First-principles data

DFT (r2SCAN) gives aluminum arsenide in F-43m, No. 216 (under uniaxial tension along [100], all other stress components relaxed) a strain energy at 30% tensile strain of 553.3 meV per atom, a strain energy at 32.5% tensile strain of 636.8 meV per atom, a strain energy at 35% tensile strain of 720.4 meV per atom and a strain energy at 37.5% tensile strain of 802.0 meV per atom.
DD-RSH-CAM gives a boron substitutional on oxygen (BO) in monoclinic hafnium oxide (at the 4e position, surrounded by 3 hafnium and 1 oxygen atoms averaging 2.19 Å away) (remark: an unsure finite-size correction) a transition level ε(5+/3+) measured from the VBM of 3.85 eV and a transition level ε(5+/3+) measured down from the CBM of 2.94 eV.
rev-vdW-DF2 gives the reaction MoH2Cp2* → MoH2(cyclo[CCHCHCHCH])(Cp)* + H* on Mo(110) precovered with 4.6 NH per nm² (slab cell with a surface area of 1.75 nm²) a C-H bond length in the transition state (breaking bond) of 1.53 angstrom, an absolute value of the transition-state imaginary frequency, frozen slab of 1126 1/cm, a net Bader charge of the adsorbate at the transition state of -1.71 e and a ZPE correction to the forward barrier of -0.17 eV.
DFT (r2SCAN) predicts that a Zn atom (bonded to 4 O; 3.44 Å from the defect) at an O vacancy holding one H (charge +1; as H on metal; the missing O was bonded to 4 Zn; nearest metals Zn at 2.0 Å, Zn at 2.1 Å, Zn at 2.2 Å, Zn at 2.6 Å and Zn at 3.6 Å) in amorphous indium zinc oxide with an atomic In:Zn ratio of 1:5 (remark: not checked against measurements; a learned potential made the glass; includes a lasting rearrangement of the glass; without the cell's charged background, about 0.2 eV higher per unit of positive charge; with the core hole its sign may differ) has a Zn 1s XPS binding energy shift (initial-state approximation) referenced to the mean of all Zn sites in the defect-free film of 0.32 eV and a Zn 1s binding energy shift in the initial-state approximation, relative to the same atom without the defect of 0.36 eV.
r2SCAN+rVV10 gives a free-standing (110) film of 6 cation layers cut from tetragonal (P42/nmc) ZrO2 (indexed on a 3.6 × 3.6 × 5.2 Å cell, with 2 × (O replaced by 2 F) on each face per 26 Å² cell) (remark: not checked against measurements; it may have no barrier to the lower form; only metastable) a relaxation of the metal-layer spacing d_1,2 compared with the bulk crystal (first layer on the side with the higher vacuum energy level) of 5.3 %, a relaxation of the metal-layer spacing d_2,3 compared with the bulk crystal (first layer on the side with the higher vacuum energy level) of -1.8 %, a relaxation of the metal-layer spacing d_3,4 compared with the bulk crystal (first layer on the side with the higher vacuum energy level) of 1.3 %, a relaxation of the metal-layer spacing d_4,5 compared with the bulk crystal (first layer on the side with the higher vacuum energy level) of -2.5 % and a relaxation of the metal-layer spacing d_5,6 compared with the bulk crystal (first layer on the side with the higher vacuum energy level) of 8.3 %.
HSE06 on r2SCAN geometries predicts that a Zn atom (neighbours O at 1.90, 1.92, 2.02 and 2.41 Å; nearest metal In at 3.01 Å; 2.5 Å from the defect) at an O vacancy (charge +2; the missing O was bonded to 2 In and 1 Zn; nearest metals In at 2.2 Å, Zn at 2.5 Å, Ga at 2.9 Å, In at 3.4 Å and Zn at 3.5 Å) in amorphous phase of InGaZnO$_4$ (3 K/ps quench) (remark: such values missed their lab check; a learned potential made the glass) has a ⁶⁷Zn C_Q of 40.3 MHz and an electric field gradient asymmetry parameter of 0.83.
a collision-limit estimate on CCSD(T)//PBE0-D3(BJ) predicts that the gas-phase reaction ZnCl(OH) → ZnCl + OH (remark: not checked against measurements) has an upper limit of log10 k∞ (k∞ in s⁻¹) at 200 °C of -28.6, an upper limit of log10 k∞ (k∞ in s⁻¹) at 300 °C of -20.6 and an upper limit of log10 k∞ (k∞ in s⁻¹) at 400 °C of -15.0.
CCSD(T)//PBE0-D3(BJ) gives the gas-phase reaction Al(N(CH3)2)2Br → AlH(N(CH3)2)Br + CH3NCH2 (remark: not checked against measurements) a reaction enthalpy at 298 K of 164.4 kJ mol⁻¹.